Computed values

AgIrTe4 (P2/m), 193Ir Mössbauer spectrum by r2SCAN+rVV10 -> QS(Ir) 1.23 mm/s, EFG tensor eigenvalue V_zz for Ir 7.94 ×10²¹ V/m², EFG asymmetry parameter η at the Ir site 0.13
ZrIrPtCu (Pmmm, No. 47), Ir-193 Moessbauer spectrometry by r²SCAN -> QS(Ir) 3.16 mm/s, EFG tensor eigenvalue V_zz for Ir 18.9 ×10²¹ V/m², EFG asymmetry parameter η at the Ir site 0.72
Rb3Ce2PuS6 (C2/m, No. 12) by r2SCAN+rVV10 -> mean Rb Bader volume 28.1 Å3, mean Ce Bader volume 20.7 Å3, mean Pu Bader volume 21.1 Å3, mean S Bader volume 33.9 Å3
Sr2CuSi (Amm2, No. 38) by r²SCAN -> bulk resistivity times mean free path along the axis where the product is largest 141 ×10⁻¹⁶ Ω m²
BaIr4S8 (C2/m, No. 12) by r2SCAN with spin–orbit coupling (remark: The undoped crystal's own electrons and holes change the coefficient by 10 μV/K or more up to 10¹⁹ per cm³ at 900 K, and the second set's often at heavier doping and lower temperature too. Those values hang on the gap, and on giving electrons and holes the same relaxation time. r2SCAN usually makes a gap too narrow. HSE06 gives these bands a gap of 1.61 eV) -> intrinsic Seebeck coefficient along the second most conductive axis at 900 K -31 uV/K
HgxMn1−xSe (x = 0.25) (F-43m, No. 216), statistically disordered mixed crystal by r2SCAN+rVV10 -> net magnetic spin moment μ_spin 0.00 μB per atom
GaAl2Sb3 (Cc, No. 9) by r2SCAN+rVV10 -> Ga a-axis RMS displacement at 298 K 0.106 Å, u_rms(Ga) along b at 298 K 0.105 Å, Ga c-axis RMS displacement at 298 K 0.105 Å, Al a-axis RMS displacement at 298 K 0.104 Å, u_rms(Al) along b at 298 K 0.104 Å, Al c-axis RMS displacement at 298 K 0.104 Å
ZnSnSb2 (I-42d), Zn vacancy by HSE (remark: further charges may be stable) -> transition level ε(0/-2) measured from the VBM 0.16 eV, transition level ε(0/-2) measured down from the CBM 0.42 eV
Na2ReO3 (P63/mcm) by r2SCAN shifted to the HSE06 gap -> V-number 10
amorphous FeCoBC alloy (atomic ratio Fe:Co:B:C = 50:31:13:6) by r²SCAN (remark: a learned potential made the glass) -> E 159.998 GPa
Li2IrCuH6 (P-3m1, No. 164) by r²SCAN -> magnitude of the Ir quadrupole coupling constant 148 MHz, highest Ir NQR frequency 73.8 MHz
AgCrTiS4 (P2/m) by r2SCAN with spin–orbit coupling -> magnetocrystalline anisotropy energy per unit volume 0.010 MJ/m³, magnetic anisotropy ΔE 0.0084 meV per magnetic atom